{"formula": "reduced-density amorphous InGaZnO4 (ρ = 5.53 g cm⁻³)", "case": "O atom (bonded to 1 Ga and 3 Zn; to 1 Ga and 2 Zn without the defect; 2.78 Å from the defect) at an O vacancy (charge +2; the missing O was bonded to 1 In and 3 Zn; nearest metals Zn at 2.1 Å, In at 2.2 Å, Zn at 2.7 Å, Zn at 2.8 Å and Ga at 3.3 Å)", "xc": "r2SCAN meta-GGA", "remark": "not checked against measurements; a learned potential made the glass; without the cell's charged background, about 0.2 eV higher per unit of positive charge; with the core hole its sign may differ", "initial-state O 1s core-level shift (CLS) from the mean O binding energy in the defect-free film [eV]": 0.33, "O 1s BE shift (initial state only, same atom, defective minus pristine) [eV]": 0.68}